Computed values

According to HSE06, monoclinic KLiCuPO4 (C2) has a magnetic moment per atom of 0.00 μB/atom.

According to r2SCAN, orthorhombic Ni7GeN (Pmma) (remark: the magnetic order is undecided) has a magnetic moment per atom of 0.29 μB/atom.

According to r2SCAN+rVV10, monoclinic K2Ag8MnAl5F28 (P2) (remark: the magnetic order is undecided) has a magnetic moment per atom of 0.09 μB/atom.

At the r2SCAN+rVV10 level, rhombohedral Sr3GeSe3S (R3m) shows a magnetic moment per atom of 0.00 μB/atom.

At the HSE06+D3 level, trigonal Bi3Ga2RhO9 (P-3) shows a magnetic moment per atom of 0.00 μB/atom.

At the r2SCAN level, LiSr4Pt6AlF36 (P1) shows a magnetic moment per atom of 0.00 μB/atom.

According to r2SCAN, YCo4B4 (P42/n) (remark: the magnetic order is undecided) has a magnetic moment per atom of 0.00 μB/atom.

According to r2SCAN, tetragonal SrCu2SiSe4 (I-42m) has a magnetic moment per atom of 0.00 μB/atom.

According to r2SCAN, hexagonal ScCoSi (P-62m) (remark: the magnetic order is undecided) has a magnetic moment per atom of 0.00 μB/atom.

According to r2SCAN+rVV10, monoclinic CoTe3 (P2/m) has a magnetic moment per atom of 0.00 μB/atom.

According to r2SCAN, Ca15Hf2Ti13Tc2O48 (P1) (remark: the magnetic order is undecided) has a magnetic moment per atom of 0.03 μB/atom.

According to r2SCAN+U, Y6TiV5O24 (I-4m2) (remark: the magnetic order is undecided) has a magnetic moment per atom of 0.03 μB/atom.

According to r2SCAN, trigonal Co2AgTe (P-3m1) has a magnetic moment per atom of 0.00 μB/atom.

At the r2SCAN level, MgZn2O3 (P61) shows a magnetic moment per atom of 0.00 μB/atom.

According to r2SCAN, Zr13Ta3N16 (Pm-3m) has a magnetic moment per atom of 0.00 μB/atom.

According to r2SCAN, trigonal GdMnHf16(CN2)9N18 (P3) (remark: the magnetic order is undecided) has a magnetic moment per atom of 0.08 μB/atom.

At the r2SCAN+rVV10 level, tetragonal Ti2TaBi (P4/nmm) shows a magnetic moment per atom of 0.00 μB/atom.

According to r2SCAN, trigonal Fe9Ni2Ga (P-3m1) has a magnetic moment per atom of 2.16 μB/atom.

According to HSE06, Ca3TeO6 (P21/c) has a magnetic moment per atom of 0.00 μB/atom.

According to r2SCAN, orthorhombic Ta2W2As (Imm2) has a magnetic moment per atom of 0.00 μB/atom.

At the r2SCAN level, Ag15Hg2Al15O32 (C2/m) shows a magnetic moment per atom of 0.00 μB/atom.

According to vdW-DF3-opt2, CuNb8Si2S16F6 (P3m1) has a magnetic moment per atom of 0.00 μB/atom.

According to r2SCAN, rhombohedral V14Cd3C7 (R3m) has a magnetic moment per atom of 0.00 μB/atom.

According to HSE06+D3, monoclinic Cu2CdGeTe3Se (Cm) has a magnetic moment per atom of 0.00 μB/atom.